Within r²SCAN, WTi3Si4 (Pmm2) is found to have a mean density of states in a window of roughly ±0.4 eV centred on E$_F$ of 0.500 states/eV per atom.

Si7CGe6 (R3m) was studied in WC, where its mean density of states in a window of roughly ±0.4 eV centred on E$_F$ equals 0.080 states/eV per atom.

Within r²SCAN+D3(BJ), a neutral vacancy on the Se sublattice (site 2 of 3) in MoNbSe$_3$Te (P3m1, no. 156) (cell size N$_{atoms}$ = 24) is found to have a mean density of states in a window of roughly ±0.4 eV centred on E$_F$ of 0.253 states/eV per atom.

Ni$_3$Co$_3$Fe$_2$ (P-4m2, no. 115) was studied in GGA-PBEsol, where its mean density of states in a window of roughly ±0.4 eV centred on E$_F$ equals 0.890 states/eV per atom, its spin polarization near the Fermi level equals -43.16 % and its highest spin magnetic moment among all atomic sites equals 2.680 μ_B.

Within r²SCAN, Ga$_2$ZrHf$_5$N$_2$ (Cm, no. 8) is found to have a mean density of states in a window of roughly ±0.4 eV centred on E$_F$ of 0.454 states/eV per atom.

Experiment gives Ru (hcp, P63/mmc) a Young's modulus of 414 GPa (293 K, static). Experiment gives Ru (hexagonal, P63/mmc) a shear modulus of 170 GPa (293 K). face-centered cubic Ru was studied in GGA-PBE, where its mean density of states in a window of roughly ±0.4 eV centred on E$_F$ equals 1.128 states/eV per atom, its modulus of rigidity (Hill average) equals 179.0 GPa, its E$_{VRH}$ equals 450.6 GPa, its elastic constant C$_{11}$ equals 471.4 GPa, its elastic constant C$_{12}$ equals 231.0 GPa and its elastic constant C$_{44}$ equals 233.7 GPa.

Within GGA-PBE, F-site H in silver subfluoride (Ag$_2$F) (P-3m1, no. 164) (doped with 11.1% hydrogen) is found to have a mean density of states in a window of roughly ±0.4 eV centred on E$_F$ of 0.129 states/eV per atom.

Within LDA, a neutral Te vacancy in ZrTe2 (P-3m1) (27-atom cell) is found to have a mean density of states in a window of roughly ±0.4 eV centred on E$_F$ of 0.427 states/eV per atom.

A neutral C vacancy (next to 1 Si and 3 W) in WSiC2 (P63mc) (32-atom cell) was studied in SCAN, where its mean density of states in a window of roughly ±0.4 eV centred on E$_F$ equals 0.377 states/eV per atom.

Within revTPSS, SnAlLi$_5$Ag (R3m, no. 160) is found to have a mean density of states in a window of roughly ±0.4 eV centred on E$_F$ of 0.325 states/eV per atom.

Within PBE+D4, Cd-site Ag (next to 3 S and 3 Se) in Mg$_2$Cd$_4$S$_3$Se$_3$ (P-3m1, no. 164) (doped with 25% silver) (remark: doubtful) is found to have a mean density of states in a window of roughly ±0.4 eV centred on E$_F$ of 0.307 states/eV per atom.

Zn-site Ni in ZnPdBe$_4$ (F-43m, no. 216) (1 out of 4) was studied in LDA, where its mean density of states in a window of roughly ±0.4 eV centred on E$_F$ equals 0.168 states/eV per atom.